Calculations on an Al vacancy near the interface of Al<sub>0.25</sub>Ga<sub>0.75</sub>N strained in-plane to the GaN(0001) lattice (d = 4.2 Å from interface 1 into Al<sub>0.25</sub>Ga<sub>0.75</sub>N, the Ga face (0001) of GaN against Al<sub>0.25</sub>Ga<sub>0.75</sub>N, 4-fold N coordination) with hybrid DFT (HSE06) (remark: one site in one model; a metastable level; a broken-symmetry spin state; this method missed its lab check) yield a position of the vertical +1 → 0 level above the top of the valence band of GaN of 1.09 eV, a structural relaxation energy after vertical charging, q = +1 to q = 0 of 0.35 eV, a position of the vertical 0 → +1 level above the top of the valence band of GaN of 0.39 eV, a structural relaxation energy after vertical charging, q = 0 to q = +1 of 0.35 eV and a mass-weighted atomic displacement on charge capture or emission, ΔQ (+1/0) of 1.5 amu^½ Å.
With r2SCAN+rVV10//rev-vdW-DF2, we obtain for the reaction Mo(CH3NCH2)(N(CH3)2)3* → Mo(N(CH3)2)3* + CH3NCH2* on Si-terminated Mo5Si3(110) (remark: the same calculation in rev-vdW-DF2 missed its lab check; further bonds break past the saddle) an energy barrier for the surface reaction from the adsorbed initial state of 1.18 eV.
With PBEsol + Landauer transport, we obtain for C at the grain boundary of a Σ3 (112)[1-10] symmetric tilt bicrystal of fcc Ir (interstitial site, solute coverage 2.76 atoms/nm²) (remark: the same calculation in r2SCAN missed its lab check on pure metals' clean boundaries; may not be converged) a ΔRA relative to the clean boundary of -0.024 fΩ m², a RA product of 0.539 fΩ m², a mean reflection coefficient for electrons of 52.0 % and a G/A (Landauer) of 0.9655 ×10¹⁵ S/m².
With r2SCAN on r2SCAN+rVV10 geometries, we obtain for the adsorbed product of the step SiCl3* → SiCl2* + Cl* (earlier: Si2Cl6 dissociates at its bond to SiCl3; SiCl3 = trichlorosilyl) on bare monoclinic-phase ZrO<sub>2</sub> (-111) substrate (adsorbate coverage of 0.75 per nm²) (remark: the product may have lower forms) a vacuum-level shift upon adsorption (vs. the adsorbate-free surface) of 0.95 eV.
With hybrid DFT (HSE06), we obtain for a B-substituted Si dangling bond back-bonded to two C and one N near the interface between nitrided SiO<sub>2</sub> and 4H-SiC(11-20) (distance 0.7 Å from interface 2 into 4H-SiC) (remark: one site in one model) a total spin magnetic moment (q = 0) of 0.00 μ_B, a length of the shortest bond formed by the B atom, with N, charge state 0 of 1.517 Å and a net atomic charge on the B atom from IAO population analysis, charge state 0 of 0.32 e.
With TASK, we obtain for an O vacancy with added S near the interface of amorphous HfO2 on amorphous In2O3 (2.4 Å into the amorphous In2O3 from interface 1) (remark: one site in one model; a metastable level in HSE06; the glass itself may hold the carrier; includes a wider rearrangement of the stack; the same calculation in HSE06 missed its lab check) an ε(+3/+2) − E<sub>VBM</sub>, a-In<sub>2</sub>O<sub>3</sub> of 0.77 eV.
With harmonic transition-state theory on RPBE//rev-vdW-DF2, we obtain for Si<sub>3</sub>H<sub>8</sub>* + F* → SiH<sub>3</sub>SiH<sub>2</sub>SiH<sub>2</sub>* + HF* on TaSi<sub>2</sub>(10-12) (Si termination, precovered with 15.7 F per nm²) (slab cell with a surface area of 1.53 nm²) (remark: the surface itself rearranges; the layer rearranges into a lower form than its reference; the layer has a lower arrangement that the search missed; the barrier may be far too high, as the path may not begin at the reactant's lowest pose; the layer rearranges into a higher form than its reference, and a lower one may exist; the search may have missed a lower arrangement of the layer; may include a further rebuilding of the surface) a log₁₀(k_−1/s⁻¹), reverse step, per site with θ = 1 for each reacting adsorbate, T = 300 °C of -7.6.
With rev-vdW-DF2, we obtain for the reaction Ru(dmbd)(CO)3(g) + AlH(CH3)2(g) → RuAl(s) + 25/14 CHCCCH(g) + 3 CO(g) + 5 H2(g) + 6/7 CH4(g) (dmbd: 2,3-dimethylbutadiene) (remark: this method missed its lab check, putting depositions too far uphill) a reaction energy from total electronic energies of 9.81 eV, a free energy of reaction, ΔG<sub>r</sub>, at 200 °C and a partial pressure of 1 bar for each gas of 3.19 eV, a free energy of reaction, ΔG<sub>r</sub>, at 300 °C and a partial pressure of 1 bar for each gas of 2.05 eV and a free energy of reaction, ΔG<sub>r</sub>, at 400 °C and a partial pressure of 1 bar for each gas of 0.91 eV.
Calculations on a Pd interstitial in sphalerite (ZnS) with hybrid DFT (HSE06) (remark: a lower state may be missing; less sure for a partly filled d or f shell; the host's gap may be too narrow; this method missed its lab check) yield a (+1/0) defect level above the top of the valence band of 0.92 eV and a (+1/0) defect level below the bottom of the conduction band of 2.45 eV.
With DFT (r2SCAN), we obtain for Cu on Zn's site next to N on O's site in wurtzite ZnO [P63mc] (charge -1, C3v symmetry, local vibrational mode: the highest of 2, 2-fold degenerate) (remark: its lab check passed, but had no case like this; may lie within the host's longitudinal optical band) a harmonic wavenumber of 617 cm^-1 and a localised-mode wavenumber in the harmonic approximation for ¹⁵N rather than ¹⁴N on the defect's N site of 601 cm^-1.
Calculations on the decomposition of adsorbed SiBr<sub>2</sub>CH<sub>3</sub> to adsorbed SiBrCH<sub>3</sub> and adsorbed Br on the silicon-terminated (10-11) face of hexagonal MoSi<sub>2</sub> with rev-vdW-DF2 (remark: this method missed its lab check; no saddle, as the path falls straight to the products) yield an energy barrier of the proposed pathway from the adsorbed reactant of 0.02 eV.
Calculations on a SnS-type SnSiSSe monolayer in which Si and Se sit on the upper side and Sn and S on the lower side (polarization flipped uniformly across the cell, lattice held fixed, s = path length covering all atoms) with r2SCAN+rVV10 (remark: not checked against measurements; the gap closes away from the polar form, so it's sensitive to the k-mesh) yield an energy at s = 0.27 Å relative to the initial state of 115.1 meV per 4-atom cell, an energy at s = 0.55 Å relative to the initial state of 292.1 meV per 4-atom cell, an energy at s = 0.86 Å relative to the initial state of 262.9 meV per 4-atom cell, an energy at s = 1.07 Å relative to the initial state of 243.2 meV per 4-atom cell, an energy at s = 1.28 Å relative to the initial state of 347.7 meV per 4-atom cell and an energy at s = 1.62 Å relative to the initial state of 538.8 meV per 4-atom cell.